Simulation summary

Task: estimate the B3LYP, Reuss's bound, as under hydrostatic pressure result for hcp Cd.
Answer: bulk modulus 28 GPa
Experimentally, it has a bulk modulus of 46.74 GPa (hexagonal close-packed).

Q: What does PET-OMat, Reuss's bound at 300 K, on a structure that the potential relaxed and DFT didn't give for scheelite-type CaMoO4 (#88)?
A: The bulk modulus is 68 GPa.
Measurements on it find a bulk modulus of 81 GPa (powellite, single crystal, 298 K, adiabatic).